Simulation summary

Within r2SCAN+rVV10 with HSE06 band edges, Cu3NbSe4 (100) with a SrPd2 (100) overlayer (remark: this method failed a lab check: a barrier's change between two metals on one substrate) is found to have a ΦBn of 0.467 eV and a ΦBp of 1.68 eV.
Within r2SCAN+rVV10 with HSE06 band edges, Sc2O3 (110) with a bcc W (110) overlayer (remark: this method failed a lab check: a barrier's change between two metals on one substrate) is found to have a ΦBn of 1.57 eV and a ΦBp of 4.12 eV.
Within r2SCAN+rVV10 with HSE06 band edges, NaCl (110) with a PrCd (110) overlayer, coincidence cell 3 (remark: this method failed a lab check: a barrier's change between two metals on one substrate; 4f levels left out) is found to have a ΦBn of 0.907 eV and a ΦBp of 5.78 eV.
Within r2SCAN+rVV10 with HSE06 band edges, NaCl (100) with a Fe (110) overlayer, coincidence cell 2 (remark: this method failed a lab check: a barrier's change between two metals on one substrate) is found to have a ΦBn of 2.26 eV and a ΦBp of 4.43 eV.
Within r2SCAN with HSE06 band edges, a CoSi2/InGaAs2 (110) Schottky junction (remark: this method failed a lab check: a barrier's change between two contacts on one III–V crystal; this method failed a lab check: a barrier's change between two nitrides or other such compounds on Si or Ge) is found to have a ΦBn of -0.0762 eV and a ΦBp of 0.595 eV.
Within r2SCAN+rVV10 with HSE06 band edges, hexagonal ZnS (0001)A [4H polytype] with a Pt (111) overlayer (remark: this method failed a lab check: a barrier's change between two metals on one substrate) is found to have a ΦBn of 2.30 eV and a ΦBp of 1.14 eV. Experimentally, Pt on ZnS has a Schottky barrier for electrons of 1.84 eV (300 K, n-type; average where reported values spread).
Within r2SCAN with HSE06 band edges, Na on AlAs(001) (remark: this method failed a lab check: a barrier's change between two contacts on one III–V crystal; this method failed a lab check: a barrier's change between two nitrides or other such compounds on Si or Ge) is found to have a ΦBn of 0.602 eV and a ΦBp of 1.39 eV.
Within r2SCAN+rVV10 with HSE06 band edges, AlAs (110) with a LaPt2 (110) overlayer (remark: this method failed a lab check: a barrier's change between two metals on one substrate) is found to have a ΦBn of 0.897 eV and a ΦBp of 1.08 eV.
Within r2SCAN+rVV10 with HSE06 band edges, P63/mmc Ti(10-11) on P-4m2 AlGaAs2(100) [zincblende (110)] (remark: this method failed a lab check: a barrier's change between two metals on one substrate) is found to have a ΦBn of 0.712 eV and a ΦBp of 1.04 eV.
Within r2SCAN+rVV10 with HSE06 band edges, Fm-3m ScB12(111) on P63mc AlN(10-10), fit 2 (remark: this method failed a lab check: a barrier's change between two metals on one substrate) is found to have a ΦBn of 2.59 eV and a ΦBp of 3.05 eV.
Within r2SCAN with HSE06 band edges, TiN on InAs(001) (remark: this method failed a lab check: a barrier's change between two contacts on one III–V crystal; this method failed a lab check: a barrier's change between two nitrides or other such compounds on Si or Ge) is found to have a ΦBn of -0.480 eV and a ΦBp of 0.730 eV.
Within r2SCAN with hybrid band edges, an amorphous P0.8Al0.2O2.3/GaN gate stack (remark: a learned potential made the glass; this method failed a lab check: barrier for electrons) is found to have an electron barrier height of 5.12 eV.
Within r2SCAN+rVV10 with HSE06 band edges, hexagonal ZnS (0001)A [4H polytype] with a bcc W (111) overlayer (remark: this method failed a lab check: a barrier's change between two metals on one substrate) is found to have a ΦBn of 1.38 eV and a ΦBp of 2.06 eV.
Within r2SCAN+rVV10 with HSE06 band edges, BAs (111)B with a PtAl (111) overlayer, coincidence cell 3 (remark: this method failed a lab check: a barrier's change between two metals on one substrate) is found to have a ΦBn of 1.48 eV and a ΦBp of 0.270 eV.
Within r2SCAN with HSE06 band edges, a NiGe/BeTe (110) Schottky junction (remark: this method failed a lab check: a barrier's change between two contacts on one III–V crystal; this method failed a lab check: a barrier's change between two nitrides or other such compounds on Si or Ge) is found to have a ΦBn of 1.76 eV and a ΦBp of 0.648 eV.
KZnF3 (100) with an In (101) overlayer was studied in r2SCAN+rVV10 with HSE06 band edges (remark: this method failed a lab check: a barrier's change between two metals on one substrate), where its ΦBn equals 2.11 eV and its ΦBp equals 4.27 eV.